Simulation summary

hexagonal LiZn3 (P63/mmc, No. 194), (0001) surface plane, 6.4 Å thick by PBEsol+D3(BJ) -> density of states within about 0.2 eV of the Fermi level 0.381 states/eV per atom